| Formula | Symmetry | Theory | States at the Fermi level [per eV per atom] |
|---|---|---|---|
| Ba2PdPaO6 | P4/mmm | r²SCAN | 0.078 |
| tetragonal HfTa2Al2 | P4/mbm | r²SCAN | 0.48 |